band alignment (HSE06, as a correction to r2SCAN+rVV10) gives the (101) surface of Pb3O2(OH)2·H2O (P42/nmc) (against: GaAs) a HSE06 conduction band offset relative to GaAs for the most stable surface of 2.22 eV, a hole barrier height Φ_h from GaAs (HSE06, most stable facet) of 0.30 eV and a HSE06 limiting barrier height for carriers from GaAs of 0.30 eV.
band alignment (HSE06, as a correction to r2SCAN+rVV10) predicts that a (0001) slab of hexagonal Cl2 F1 Ga1 (P6₃/m) (against: GaAs) has a HSE06 conduction band offset relative to GaAs for the most stable surface of 0.08 eV, a hole barrier height Φ_h from GaAs (HSE06, most stable facet) of 3.84 eV and a HSE06 limiting barrier height for carriers from GaAs of 0.08 eV.